Calculated properties

We ran r²SCAN+rVV10//rev-vdW-DF2 on NH-precovered Mo(110) (10.7 NH per nm²) with adsorbed MoCl4 (periodic surface cell of 1.12 square nanometres) (remark: the same calculation in rev-vdW-DF2 missed its lab check on clean surfaces; an adsorbed state may be short-lived; it may split as it lands) and found that its adsorption energy difference from the bare surface (positive if weaker) is 2.83 eV. We ran optB88-vdW//rev-vdW-DF2 on MoO2Cl2/Si-terminated Mo3Si(110) with an H precoverage of 14.8 nm⁻² (periodic surface cell of 1.35 square nanometres) (remark: the same calculation in rev-vdW-DF2 missed its lab check on clean surfaces; the layer rearranges into a higher form than its reference, and a lower one may exist; an adsorbed state may be short-lived; it may split as it lands) and found that its adsorption energy difference from the bare surface (positive if weaker) is 0.72 eV. When adsorbed NH3 on chd-precovered (1.2 nm⁻²) Ru(10-15) (1.69 nm² cell, chd: 1,3-cyclohexadiene) is calculated with r²SCAN+rVV10//rev-vdW-DF2 (remark: the same calculation in rev-vdW-DF2 missed its lab check on clean surfaces; the clean surface's cell may differ in width), the adsorption energy difference from the bare surface (positive if weaker) is 0.30 eV. When atomic O adsorbed on Rh(111) precovered with 1.9 (MeCp) per nm² (periodic surface cell of 1.57 square nanometres) is calculated with RPBE//rev-vdW-DF2 (remark: the same calculation in rev-vdW-DF2 missed its lab check on clean surfaces; the clean surface's cell may differ in width), the adsorption energy difference from the bare surface (positive if weaker) is -0.04 eV. We ran r²SCAN+rVV10//rev-vdW-DF2 on SiH2Cl on Ni/Si-terminated NiSi(111) + 1.9 dmap/nm² precoverage (1.54 nm² cell, dmap: 1-dimethylamino-2-propoxide) (remark: the same calculation in rev-vdW-DF2 missed its lab check on clean surfaces; the layer has a lower arrangement that the search missed; the clean surface's cell may differ in width) and found that its adsorption energy difference from the bare surface (positive if weaker) is 0.09 eV.